Computed values

r2SCAN gives WIr in P4/mmm a G of 211 GPa and a Young's modulus (Y) of 529 GPa.
r2SCAN+U predicts that NaCuMnO4 in P2_1/m has a volumetric mass density of 4.28 g/cm3.